Calculations on atomic O adsorbed on α-quartz SiO2(0001) with 9.7 geminal silanols per nm² (coverage 0.70 per nm²) with r²SCAN+rVV10 (remark: this method missed its lab check; at best metastable, as a reacted form is lower in r2SCAN+rVV10; a bond of the surface opens) yield an E_ads (negative for stable adsorption) of -1.07 eV and a ΔE_ads relative to ½ O2(g) of 1.76 eV. With r²SCAN molecular dynamics, we obtain for one impact of a neutral 6.8 eV Xe atom on clean (111) surface of platinum (incident at 30° from the normal, on a line that passes 1.18 Å from Pt at the top and 1.58 Å from Pt at the top, slab at 0 K, depths below the host's highest atom, negative above it) (remark: one trajectory, not a mean) a ΔE_pot at 123.2 fs of 2.24 eV, a ΔE_pot at 159.2 fs of 2.28 eV, a ΔE_pot at 195.2 fs of 2.61 eV, a ΔE_pot at 225.2 fs of 2.37 eV, a ΔE_pot at 291.2 fs of 1.97 eV and a ΔE_pot at 327.2 fs of 1.40 eV.